## monoclinic Ti3Pt2Ga2 [#12]
r²SCAN results
DOS(EF): 0.39 per eV per atom

## cubic SrCaInGa [#216]
r²SCAN results
DOS(EF): 0.47 per eV per atom

## tetragonal SrZn2Bi2 [#139]
r²SCAN+rVV10 results
DOS(EF): 0.24 per eV per atom

## cubic La2Rh3Sb2 [#199]
r²SCAN results
DOS(EF): 0.42 per eV per atom

## trigonal BaSrAu2Bi2 [#164]
r²SCAN+rVV10 results
DOS(EF): 0.037 per eV per atom

## monoclinic Rh7Sn3 [#12]
r²SCAN results
DOS(EF): 0.57 per eV per atom

## tetragonal ScZr12In3 [#123]
r²SCAN results
DOS(EF): 0.98 per eV per atom

## orthorhombic MnFe2Ir5 [#55]
r²SCAN results
DOS(EF): 0.65 per eV per atom

## orthorhombic Ti3NiIr2ZnAl2 [#38]
r²SCAN results
DOS(EF): 0.50 per eV per atom

## SmPdSb2 [P4/nmm]
r²SCAN results
DOS(EF): 0.59 per eV per atom

## cubic ScMgZrIr [#216]
r²SCAN results
DOS(EF): 0.18 per eV per atom

## LaMgN3 [P-1]
r²SCAN results
DOS(EF): 0.19 per eV per atom